## wurtzite GaN, arsenic-on-nitrogen substitution paired with an iron-on-gallium substitution, charge 0, spin 5/2, about C3v symmetry, nucleus: Ga with 4 N at 1.94 to 1.97 Å, 4.71 Å from the atom with the most spin
HSE06 results
⁶⁹Ga nuclear quadrupole coupling eQV_zz/h: 5.96 MHz
asymmetry of the EFG tensor: 0.00
site spin magnetisation (Voronoi-cell integration): 0.004 electrons
atomic s spin population ρs (PAW sphere): 0.001 electrons
l = 1 component of the spin population in the atom's PAW sphere: 0.003 electrons

## monoclinic Ga₂O₃, zinc-on-gallium substitution paired with a vacancy on the oxygen sublattice, charge 0, spin 1/2, on the O site with 3 Ga at a mean 1.91 Å and the Ga site with 6 O at a mean 2.00 Å, about C1 symmetry, nucleus: Ga with 5 O at 1.91 to 1.98 Å, 3.51 Å from the atom with the most spin
HSE06 results
remark: this charge is never the stable one
⁶⁹Ga nuclear quadrupole coupling eQV_zz/h: 31.3 MHz
asymmetry of the EFG tensor: 0.13
site spin magnetisation (Voronoi-cell integration): 0.065 electrons
atomic s spin population ρs (PAW sphere): 0.004 electrons
l = 1 component of the spin population in the atom's PAW sphere: 0.007 electrons
Nd↑ − Nd↓ in the atom's PAW sphere: 0.005 electrons